[DFT (LDA)] ZrMoS4 (zirconium molybdenum sulfide) (P-6m2), phosphorus atom occupying a sulfur lattice site (next to 3 Zr), 1-in-16 doping, with -1.6% equibiaxial strain parallel to (0001) (remark: doubtful: it includes the strain energy of another functional's geometry): substitutional energy = 2.63 eV
[DFT-PBEsol] (0001) C40 NbSi2 surface, film thickness 4.4 Å: work function φ = 4.38 eV; vs expt.: NbSi2 (P6222): work function = 4.19 eV (298 K)
[RPBE] SrCu2As2 (strontium copper arsenide) (I4/mmm): electronic density of states near the Fermi level (within about 0.2 eV) = 0.358 states/eV per atom
[RPBE] MgZn3S4 (magnesium zinc sulfide) (P3m1), (11-20)-oriented surface, film thickness 7.7 Å: VBM depth below vacuum = 6.21 eV